- MoRe2Ti (P4/mmm): r2SCAN mean ε2 of the transitions between bands from 800 to 2500 nm 50.7, mean absorption of a small sphere in water from 700 to 1350 nm 3.4 μm² per μm³, mean absorption of a small sphere in water from 400 to 700 nm 9.0 μm² per μm³
- Ge2Nb2N5 (P63/mmc): r2SCAN density 6.37 g/cm³, energy above competing phases 57 meV/atom, cohesive energy 5.61 eV/atom, states at Fermi level 0.23 per eV per atom
- ordered In0.5Al0.5TeI0.5Cl0.5 (P3m1): r2SCAN+rVV10 bulk modulus 19 GPa
- Fe3V (Fm-3m), (331) face: r2SCAN work function 4.2 eV